{"compound": "KRbZrClI₃Br₂", "space_group": "P1", "method": "optB86b-vdW", "hole effective mass m_h* harmonically averaged over directions [mₑ]": 1.171}
{"compound": "Sc₃VO₄Br₄", "space_group": "Fmm2", "system": "at 6 GPa", "method": "HSE06+D3(BJ)", "theoretical electronic band gap [eV]": 3.07}
{"compound": "CsKTe", "space_group": "F-43m", "method": "DFT-PBEsol", "formation energy from the elements [eV/atom]": -0.98}
{"compound": "Ti₂FeB₆", "space_group": "R3̄m", "method": "DFT (LDA)", "electronic density of states near the Fermi level (within about 0.2 eV) [states/eV per atom]": 0.722, "largest atomic spin magnetic moment [Bohr magnetons]": 0.000, "spin polarisation near the Fermi level [%]": 14.06}
{"compound": "NaRhSSe", "space_group": "R3m", "method": "DFT-PBEsol", "K_0 [GPa]": 63}
{"compound": "In2O3", "space_group": "R3m", "method": "DFT-PBEsol", "theoretical electronic band gap [eV]": 0.57, "observed": "In2O3 (Ia-3): band gap 2.61 eV"}
{"compound": "Sr₂Zn₂BiSbF₂", "space_group": "P4mm", "method": "DFT-PBEsol", "remark": "without LO-TO splitting", "highest-frequency Γ mode without LO–TO splitting [cm⁻¹]": 253}
{"compound": "CuCd₂As₂O₈", "space_group": "P1̄", "method": "PBEsol+DMFT", "maximum PM-phase persistent d-shell moment [Bohr magnetons]": 0.853, "largest instantaneous d-electron local moment [Bohr magnetons]": 0.938}
{"compound": "FeGa2Se4", "space_group": "I-4", "method": "vdW-DF2", "magnetic moment [μB per atom]": 0.57}
{"compound": "Ga2NSb", "space_group": "Pmc21", "method": "PET-OMat-S (machine-learned potential)", "remark": "without LO-TO splitting", "highest-frequency Γ mode without LO–TO splitting [cm⁻¹]": 499}
{"compound": "PtAu2Cu9", "space_group": "P-3m1", "method": "DFT (r2SCAN)", "remark": "without LO-TO splitting", "highest-frequency Γ mode without LO–TO splitting [cm⁻¹]": 227}
{"compound": "Au3In", "space_group": "I4/mmm", "method": "DFT-PBEsol", "remark": "without LO-TO splitting", "highest-frequency Γ mode without LO–TO splitting [cm⁻¹]": 142}